Simulation summary

## Au1 Ga1 Se1 Te1 in R3m, (0001) plane strained biaxially by +1%, remaining dimensions unchanged
PBEsol results
remark: doubtful
longest Te bond length in the first coordination shell: 2.915 Å

## Ge1 Sb2 Sn1 Te5 in Cm, -1% (010) biaxial strain
PBEsol results
longest Te bond length in the first coordination shell: 3.245 Å
strain along the (010) plane normal: 0.048 %

## Pt1 Te4 V1 in C2/m, uniaxial strain ε = -0.75% along [001]
PBE+D3(BJ) results
longest Te bond length in the first coordination shell: 2.713 Å
average transverse strain: 0.303 %

## marcasite FeTe2 in Pnnm, uniaxial strain ε = -3% along [010]
PBE results
longest Te bond length in the first coordination shell: 2.564 Å
average transverse strain: 0.509 %

## In1 Te1 in C2/m, -1.5% (001) biaxial strain
PBE+D3(BJ) results
longest Te bond length in the first coordination shell: 2.906 Å
strain along the (001) plane normal: 3.134 %

## SnGe3Se3Te in Pm, -0.75% uniaxial strain along [010]
rev-vdW-DF2 results
longest Te bond length in the first coordination shell: 2.842 Å
average transverse strain: 0.264 %

## Re1 S2 Sn1 Te2 in Imm2, +1% (100) biaxial strain
r2SCAN results
longest Te bond length in the first coordination shell: 3.106 Å
strain along the (100) plane normal: -0.314 %

## Pb6 S3 Se1 Te2 in C2/m, uniaxial strain ε = +1.6% along [100]
PBE results
longest Te bond length in the first coordination shell: 3.263 Å
average transverse strain: -0.514 %

## Hg1 Se1 Sn1 Te1 in Pm, -0.8% (100) biaxial strain
rVV10 results
longest Te bond length in the first coordination shell: 3.330 Å
strain along the (100) plane normal: 0.982 %

## Sb2 Te3 in Pnma, +3% (100) biaxial strain
PBE+D3(BJ) results
longest Te bond length in the first coordination shell: 3.376 Å
strain along the (100) plane normal: -2.954 %

## Te2SO9 in Cmmm, at 8 GPa
PBE results
longest Te bond length in the first coordination shell: 1.941 Å
relative change in volume ΔV/V0: -6.634 %

## Pt1 S1 Te1 in Cm, uniaxial strain ε = -1.5% along [010]
PBEsol results
longest Te bond length in the first coordination shell: 2.669 Å
average transverse strain: 0.794 %

## Au1 Fe1 O1 Te1 in Cmme, -2.25% (001) biaxial strain
PBE results
longest Te bond length in the first coordination shell: 2.897 Å
strain along the (001) plane normal: 1.274 %

## Sb4 Se1 Te5 in C2/m, uniaxial strain ε = -1.5% along [100]
LDA results
longest Te bond length in the first coordination shell: 3.093 Å
average transverse strain: 0.437 %

## Ge8 S3 Se2 Te3 in C2/m, pressure: 6 GPa
r2SCAN results
longest Te bond length in the first coordination shell: 2.877 Å
relative change in volume ΔV/V0: -11.72 %

## Mo3 Te8 W1 in Pmm2, -2% (010) biaxial strain
rev-vdW-DF2 results
longest Te bond length in the first coordination shell: 2.726 Å
strain along the (010) plane normal: 1.048 %

## Te3 Y1 in Cmcm
PBE+D3(BJ) results
longest Te bond length in the first coordination shell: 3.272 Å

## SnGe6SeTe6 in Cm, +3% uniaxial strain along [100]
PBE results
remark: doubtful
longest Te bond length in the first coordination shell: 3.390 Å

## Co1 Fe1 Se1 Te1 in Pmm2, -0.75% (001) biaxial strain
rev-vdW-DF2 results
longest Te bond length in the first coordination shell: 2.470 Å
strain along the (001) plane normal: 0.679 %

## Cd3 Se2 Te1 in Cmc21
PBEsol results
longest Te bond length in the first coordination shell: 2.804 Å

## MnSeTe in P21/c, +2.4% uniaxial strain along [001]
PBEsol results
longest Te bond length in the first coordination shell: 2.868 Å
average transverse strain: -0.290 %

## La1 Te3 in Cmcm
PBE+D3(BJ) results
longest Te bond length in the first coordination shell: 3.391 Å

## Pb2 Se3 Sn4 Te3 in P2/m, -2.4% (001) biaxial strain
PBEsol results
longest Te bond length in the first coordination shell: 3.169 Å
strain along the (001) plane normal: 2.627 %

## Ge4 S2 Se1 Te1 in Pm, +1% (001) biaxial strain
rev-vdW-DF2 results
longest Te bond length in the first coordination shell: 3.328 Å
strain along the (001) plane normal: -0.188 %